Calculated properties

Pca2_1 Hf<sub>0.5</sub>Zr<sub>0.5</sub>O<sub>2</sub> (011) slab in vacuum (8 cation layers), polar axis c, Hf and Zr in alternate planes, at +1.5% biaxial strain, with 1 × (OH⁻ added on the positive face and H⁺ added on the negative face) per 39 Å² cell
functional: one-shot HSE06 on r2SCAN+rVV10 orbitals and geometries
remark: not checked against measurements
surface energy (mean of both faces, relative to the equally strained crystal and free H2O at 0 K): 1.12 J/m2
energy relative to the bulk monoclinic (P21/c) phase without strain and free H2O at 0 K: 419.2 meV per cation
energy of the equally strained crystal that it was cut from relative to the bulk monoclinic (P21/c) phase without strain: 82.8 meV per cation